Computed values

Formula & Symmetry & Functional & Remark & ΔH$_{mix}$ relative to Li$_3$Sb (Fm-3m) and Na$_3$Sb (Fm-3m) [meV atom⁻¹] \\
\hline
Na5LiSb2 & P4/mmm & PET-OMat-S+D3(BJ) (machine-learned potential) & doubtful: the cell and its end members may not have kept one structure & 65.85 \\